Hf2S [P63/mmc], La substituting for Hf, 1 in 16; LDA (remark: doubtful: it includes the strain energy of another functional's geometry); substitution energy E_sub: 1.59 eV
cubic CsK2Sb, substitutional Ra impurity at the Cs site, 1 in 8; GGA-PBEsol (remark: doubtful); substitution energy E_sub: 0.70 eV
tetragonal NiCu2In [P4/mmm], substitutional Sn impurity at the In site, 1 in 8; GGA-PBEsol; substitution energy E_sub: -0.17 eV
cubic PdSe2, substitutional W impurity at the Pd site, 1 in 8; r²SCAN; substitution energy E_sub: 0.40 eV
MoSi2-type Au2Al [I4/mmm], Pb substituting for Al, 1 in 9; OFR2 (remark: doubtful: it includes the strain energy of another functional's geometry); substitution energy E_sub: 2.05 eV
tetragonal ZrGaAl2 [I4/mmm], substitutional Zn impurity at the Ga site, 1 in 9; GGA-PBEsol (remark: doubtful); substitution energy E_sub: 0.75 eV
Sr2Rh4InAs3 [C222], Pt substituting for Rh (site 2 of 3), 1 in 12; GGA-PBEsol; substitution energy E_sub: 0.32 eV
tetragonal GeS2 [P42/nmc], substitutional Ru impurity at the Ge site, 1 in 8; mBEEF (remark: doubtful: it includes the strain energy of another functional's geometry); substitution energy E_sub: 1.86 eV
cubic Ba2NiSbO6 [Fm-3m], substitutional Sn impurity at the Sb site, 1 in 4; LDA (remark: doubtful: it includes the strain energy of another functional's geometry); substitution energy E_sub: 0.45 eV
L12 Ni3Sn, substitutional Nb impurity at the Sn site, 1 in 8; r²SCAN; substitution energy E_sub: -0.71 eV
rhombohedral VFe4AlSi2 [R-3m], substitutional Zr impurity at the vanadium site, 1 in 4; HSE06 (remark: doubtful: it includes the strain energy of another functional's geometry); substitution energy E_sub: 1.44 eV
trigonal ZrTi2Pt3Si3 [P3m1], substitutional Ga impurity at the Si site (site 1 of 3), 1 in 12; BEEF-vdW; substitution energy E_sub: 0.74 eV